{"compound": "Ba3LuSb2O9", "space_group": "Immm, orthorhombic", "system": "gap: G0W0, wavelength: 297, thickness: 500", "method": "r²SCAN with independent particles and G0W0's gap, at long wavelengths", "long-wavelength refractive index (IPA)": 2.05, "zero-frequency birefringence at the independent-particle level": 0.015}
{"compound": "m-gallium(II) telluride", "system": "gap: HSE06, wavelength: 589, thickness: 500", "method": "r²SCAN+rVV10 with independent particles and HSE06's gap, at long wavelengths", "long-wavelength refractive index (IPA)": 2.99, "zero-frequency birefringence at the independent-particle level": 0.073}
{"compound": "SbSI", "space_group": "C2/m", "system": "gap: own, wavelength: 589, thickness: 500", "experiment": "SbSI (phase not stated): refractive index 2.7 (single crystal, least principal value, typical value)", "method": "r²SCAN+D4 with independent particles and r²SCAN+D4's gap, at long wavelengths", "long-wavelength refractive index (IPA)": 3.14, "zero-frequency birefringence at the independent-particle level": 0.807}
{"compound": "NaMgAl(CN2)F4", "space_group": "Pnma", "system": "gap: HSE06, wavelength: 546, thickness: 500", "method": "r²SCAN with independent particles and HSE06's gap, at long wavelengths", "long-wavelength refractive index (IPA)": 1.56, "zero-frequency birefringence at the independent-particle level": 0.339}
{"compound": "LiCa3NbN4", "space_group": "P-1, triclinic", "system": "gap: HSE06, wavelength: 800, thickness: 500", "method": "r²SCAN with independent particles and HSE06's gap, at long wavelengths", "long-wavelength refractive index (IPA)": 2.31, "zero-frequency birefringence at the independent-particle level": 0.120}
{"compound": "LuCdCCl", "space_group": "P-3m1, trigonal", "system": "gap: own, wavelength: 589, thickness: 500", "method": "r²SCAN+rVV10 with independent particles and r²SCAN+rVV10's gap, at long wavelengths", "long-wavelength refractive index (IPA)": 2.80, "zero-frequency birefringence at the independent-particle level": 0.209}
{"compound": "Sn3Ir2Te3", "space_group": "R-3, rhombohedral", "system": "gap: own, wavelength: 589, thickness: 500", "method": "r²SCAN+rVV10 with independent particles and r²SCAN+rVV10's gap, at long wavelengths", "long-wavelength refractive index (IPA)": 4.33, "zero-frequency birefringence at the independent-particle level": 0.158}
{"compound": "Cs7S4I8", "space_group": "C222, orthorhombic", "system": "gap: own, wavelength: 589, thickness: 500", "method": "r²SCAN+rVV10 with independent particles and r²SCAN+rVV10's gap, at long wavelengths", "long-wavelength refractive index (IPA)": 1.98, "zero-frequency birefringence at the independent-particle level": 0.285}